r2SCAN+rVV10 gives Sc5W2AlB8C2 (P-6m2, #187) an incompressibility of 206 GPa.
r²SCAN predicts that Ga4Ti5O16 (C2/m, #12) has an incompressibility of 188 GPa.
r²SCAN gives ErIrB4 (Pbam, #55) an incompressibility of 242 GPa.
r²SCAN predicts that Fe5Co4Al (P4/mmm, #123) has an incompressibility of 181 GPa.
r²SCAN predicts that Mn2Fe3Be (P63/mmc, #194) has an incompressibility of 107 GPa.
r²SCAN gives NaY13Mg4Zr2Os2Rh18 (P4/mmm) an incompressibility of 110 GPa.
GGA-PBEsol predicts that B1 cadmium(II) oxide has an incompressibility of 146 GPa. Experiment gives it a bulk modulus of 148 GPa (monteponite, 298 K, isothermal, K' fixed at 4).
r²SCAN predicts that Hf4Ta2GaC5 (P63/mmc, #194) has an incompressibility of 229 GPa.